{"formula": "cubic boron nitride", "case": "As interstitial defect, charge state -1", "xc": "r²SCAN", "smallest eigenvalue of the on-site force-constant matrix of As [eV/Å²]": 39.4, "middle eigenvalue of the on-site force-constant matrix of As [eV/Å²]": 50.1, "on-site force constant of As along the stiffest direction [eV/Å²]": 52.7}
{"formula": "Mo(110)-(2×1)-O (0.5 ML, threefold hollow sites)", "case": "reaction Ru(dmbd)(CO)3 → C9H9O3Ru* + H* (by C-H scission, on the surface's metal atoms; Ru(dmbd)(CO)3 = tricarbonyl(2,3-dimethylbutadiene)ruthenium), 1.12 nm² supercell", "xc": "r2SCAN+rVV10", "QTAIM charge of the reacting Mo atom at the transition state [e]": 0.73, "QTAIM charge of the reacting C atom at the transition state [e]": -0.06, "QTAIM charge of the reacting H atom at the transition state [e]": -0.21}
{"formula": "Ta solute at the (112̄2)[11̄00] symmetrical tilt grain boundary in hcp Ru", "case": "one segregated atom for every 0.95 nm² of boundary", "xc": "GGA-PBEsol", "remark": "only its sign in r2SCAN was checked against measurements", "Rice-Wang embrittlement energy per solute atom, signed negative for embrittlers and positive for cohesion enhancers, solute not redistributed after cleavage [eV]": 0.10}
{"formula": "GaAs (F-43m) at a substitutional Te doping level of 8.1×10²⁰ cm⁻³ (As-site dopant fraction x = 3.7%)", "case": "neutral dopants in a periodic supercell, undoped r2SCAN lattice parameters, without SOC", "xc": "LAK on r2SCAN geometries", "remark": "not checked against measurements", "Fermi velocity relative to that of the undoped band, corrected for supercell zone folding": 1, "spectral weight of the unfolded band at the Fermi surface [%]": 98, "site-projected band weight on Te (Fermi surface) [%]": 3.0, "projection of the pristine host band onto the atom the dopant replaces, at the Fermi surface [%]": 1.4}
{"formula": "Ag-for-Mo substitution at the (112)[11̄0] symmetric tilt grain boundary in MoSi₂ with the C11b structure", "case": "one segregated atom for every 0.82 nm² of boundary", "xc": "RPBE", "remark": "not checked against measurements", "segregation energy at the most stable site, relative to a substitutional site in bulk MoSi₂ (negative = favorable segregation) [eV]": -0.86}
{"formula": "W(110) (clean surface)", "case": "B atom (bonded to 4 H and B, and to 2 W of the surface) of intact adsorbed B2H6, surface coverage 0.88 nm⁻²", "xc": "r2SCAN+rVV10", "remark": "partly dissociated, with a bond stretched by over 18%; at best metastable, as a reacted form is lower", "d_min(B–H) [Å]": 1.38, "maximum B–H bond length [Å]": 1.43, "bond length d(B-B) [Å]": 1.80, "length of the B-W bond to the substrate [Å]": 2.32, "height above the topmost non-hydrogen atom of the adsorbate-free surface [Å]": 1.9}
{"formula": "the gas-phase dissociative ionization e⁻ + MnCl(CO)3 → MnCl(CO)2 + CO⁺ + 2 e⁻", "xc": "r2SCAN-D4//ωB97X-D3(BJ)", "remark": "not checked against measurements", "minimum energy thermochemically required for the reaction at 0 K [eV]": 15.51}
{"formula": "CrB-type HfAl", "case": "(100) single crystal, transport along [001], fully diffuse surface scattering (p = 0)", "xc": "r2SCAN + a Boltzmann size-effect model", "remark": "not checked against measurements; its bulk resistivity comes from a calculation that missed its lab check", "295 K resistivity of a square nanowire, 5 nm × 5 nm cross-section [μΩ cm]": 62.9, "295 K resistivity of a square nanowire, 10 nm × 10 nm cross-section [μΩ cm]": 50.3, "295 K resistivity of a square nanowire, 20 nm × 20 nm cross-section [μΩ cm]": 43.4}
{"formula": "zinc-blende ZnSe", "sg": "F-43m", "case": "interstitial Al", "xc": "r²SCAN", "remark": "this charge state isn't settled", "closest aluminum–selenium distance, charge state +3 [Å]": 2.37}
{"formula": "CHC* dissociation into CH* and C* on Rh(111)", "xc": "harmonic transition-state theory on r2SCAN+rVV10//rev-vdW-DF2", "remark": "the same calculation in rev-vdW-DF2 missed its lab check on barriers; the slab's lower magnetic state isn't used", "log10 of the forward rate coefficient in s⁻¹ at 200 °C": 3.9, "log10 of the forward rate coefficient in s⁻¹ at 300 °C": 5.4, "log10 of the forward rate coefficient in s⁻¹ at 400 °C": 6.5, "log10 of the reverse reaction rate per site in s⁻¹ at unit coverages and 300 °C": 0.5}
{"formula": "initially bare amorphous InGaZnO₄ surface at an adsorbed HBr coverage of 3.4 nm⁻²", "case": "1.16 nm² surface cell", "xc": "rev-vdW-DF2//r2SCAN+rVV10", "remark": "a rebuilt layer, which a real surface needn't reach; one patch of a glass that a learned potential made", "ΔE_vac vs. the unmodified surface (referenced to the potential deep in the slab) [eV]": -0.39}
{"formula": "outward diffusion of H at the Al-terminated Al3Ta(110) surface", "case": "the most weakly bound atom of an adsorbed layer of 10.0 H atoms/nm² (7 per cell), with the others left on the surface, from its most stable site up to 2.15 Å deep to that on the surface, no tunneling", "xc": "RPBE + harmonic transition-state theory on rescaled rev-vdW-DF2 geometries and vibrations", "remark": "not checked against measurements", "log₁₀(k/s⁻¹) at 200 °C": 10.8, "log₁₀(k/s⁻¹) at 300 °C": 11.2, "log₁₀(k/s⁻¹) at 400 °C": 11.5}
{"formula": "B₂H₆ adsorbed on hydroxylated m-HfO₂(1̄11), 2.3 terminal + 2.3 bridging OH nm⁻²", "case": "0.76 intact molecules per nm²", "xc": "RPBE-D3//r2SCAN+rVV10", "remark": "not checked against measurements; at best metastable, as a reacted form is lower in r2SCAN+rVV10", "adsorbate binding energy E_b (more negative = stronger binding) [eV]": -0.47}
{"formula": "4H-SiC", "sg": "P63mc", "case": "Pd on Si's site, 4H polytype, hexagonal (h) Si site, charge -1, 3 unpaired electrons, no free-carrier scattering, averaged over directions", "xc": "HSE06 (partly with r2SCAN force constants) + T-matrix and Boltzmann transport", "remark": "the same calculation in r2SCAN missed its lab check on dopants that give free carriers; the defect's scattering is probably a little low; leaves out scattering by the defect's spin or reorientation; from a small supercell, whose images affect the defect strongly", "concentration of defects at which the phonon thermal conductivity at room temperature falls by 10% [cm⁻³]": 1.2e+18, "concentration of defects at which the phonon thermal conductivity at room temperature falls by 50% [cm⁻³]": 4.1e+19}
{"formula": "gaseous SeI", "case": "name: selenium monoiodide", "xc": "B2GP-PLYP-D3(BJ)//ωB97X-D3(BJ)", "remark": "not checked against measurements", "vertical ionization potential [eV]": 8.72, "adiabatic ionization potential [eV]": 8.71, "adiabatic electron affinity EA_ad [eV]": 2.40}
{"formula": "C15 RbBi₂", "case": "at the r2SCAN equilibrium geometry", "xc": "PBEsol + Boltzmann transport with a constant mean free path", "remark": "the same calculation in r2SCAN missed its lab check; without dispersion, so weakly bound layers or chains may lie too far apart", "weak-field ordinary Hall coefficient at 295 K [×10⁻¹⁰ m³/C]": -0.614}
{"formula": "amorphous In-Ga-Zn oxide (In:Ga:Zn = 1:4:1)", "case": "O atom (bonded to 1 In and 3 Ga; to 1 In and 2 Ga without the defect; 3.03 Å from the defect) at an O vacancy holding one H (charge -1; as H on metal; the missing O was bonded to 3 Ga; nearest metals Ga at 1.8 Å, Ga at 2.2 Å, Ga at 2.4 Å, Ga at 2.8 Å and Zn at 3.2 Å)", "xc": "r²SCAN", "remark": "not checked against measurements; a learned potential made the glass; it may ionize in a larger cell; metals trap two of the electrons, and in HSE06 such forms are almost never as stable as charge +1; without the cell's charged background, about 0.2 eV higher per unit of positive charge; with the core hole its sign may differ", "initial-state oxygen 1s core-electron binding energy minus its mean value in the film without defects [eV]": -0.25, "O 1s binding energy shift in the initial-state approximation, relative to the same atom without the defect [eV]": 0.11}
{"formula": "F on O's site in amorphous In-Ga-Zn oxide (In:Ga:Zn = 10:1:1)", "case": "at an O site originally bonded to Ga at 1.86 Å, Ga at 1.87 Å, Zn at 1.97 Å", "xc": "r²SCAN", "remark": "a learned potential made the glass; not checked against measurements; one site in one model", "reaction energy ΔE for V_O (charge 0) + ½F₂ → filled site (charge +1) with E_F at the conduction band minimum (negative if favourable) [eV]": -5.43, "reaction energy ΔE for V_O (charge +2) + ½F₂ → filled site (charge +1) with E_F at the conduction band minimum (negative if favourable) [eV]": -3.33}
{"formula": "reaction Ta(N(CH3)2)(NH2)* → Ta(N(CH3)2)(NH)* + H* on N-terminated ε-TaN(10-11)", "xc": "harmonic transition-state theory on RPBE//rev-vdW-DF2", "log10 of the forward rate coefficient in s⁻¹ at 200 °C": 9.3, "log10 of the forward rate coefficient in s⁻¹ at 300 °C": 10.2, "log10 of the forward rate coefficient in s⁻¹ at 400 °C": 10.8, "log10 of the reverse reaction rate per site in s⁻¹ at unit coverages and 300 °C": 2.3}
{"formula": "tetragonal (P42/nmc) ZrO2 with Gd on 6.25% of the cation sites and compensating vacancies on 1.56% of the O sites", "case": "clamped to the polar phase's (111) plane at +3% biaxial strain, in its own lowest orientation, one quasi-random Zr30Gd2O63 cell", "xc": "r2SCAN+rVV10", "remark": "the tetragonal cell is distorted, and is tetragonal only on average", "volume per cation [Å³]": 34.99, "in-plane film stress, averaged over the two in-plane directions (tensile > 0) [GPa]": 4.8}
{"formula": "tetragonal (P42/nmc) ZrO2 with La on 12.5% of the cation sites and compensating vacancies on 3.12% of the O sites, with the dopants clustered on neighbouring sites", "case": "stress-free, Zr28La4O62 cell", "xc": "HSE06 on r2SCAN+rVV10 geometries", "remark": "not checked against measurements; the polar phase is strongly distorted; the tetragonal cell is distorted, and is tetragonal only on average", "highest occupied electronic level measured from that of the polar Pca2_1 structure, with energies lined up at the anions [eV]": 0.07, "CBM relative to the polar Pca21 phase's CBM, anion-aligned [eV]": 0.31}
{"formula": "Gd,Nb-codoped polar orthorhombic HfO₂ (Pca2₁) with 6.25% Gd and 6.25% Nb on the cation sites", "case": "cell and ions relaxed to zero stress, single Hf₂₈Gd₂Nb₂O₆₄ SQS cell", "xc": "r2SCAN+rVV10", "volume per cation [Å³]": 33.43, "mean polar off-site displacement of the anion sublattice from fluorite [Å]": 0.286}
{"formula": "monolayer HfSe2 on a polar monolayer of α-In2Se3-type In2S3", "case": "1×1 on 1×1 cells, the polar layer strained to fit, as the polar layer's dipole switches from away from HfSe2 to toward it", "xc": "rev-vdW-DF2", "remark": "not checked against measurements; rough, as the gap is nearly or fully closed", "ΔE/A [meV/Å²]": 0.84, "VBO change (HfSe₂ edge minus polar-layer edge) [eV]": -1.415, "Δ[E_CBM(HfSe₂) − E_CBM(polar layer)] [eV]": -1.299, "shift in mean atomic-site electrostatic potential of HfSe₂ with respect to that of the polar layer [V]": 1.372}
{"formula": "wurtzite GaN with La on 16.7% of the cation sites", "case": "(0001) film at -3% biaxial strain, one quasi-random Ga40La8N48 cell, uniform polarization reversal through the layered hexagonal structure", "xc": "GGA-PBEsol", "remark": "not checked against measurements", "ferroelectric switching energy barrier [meV per formula unit]": 441.0, "energy of the switched state relative to the initial state, with the dopant sites unchanged [meV per formula unit]": 10.6, "P_sp (half the switching charge along c) [μC cm⁻²]": 133.2}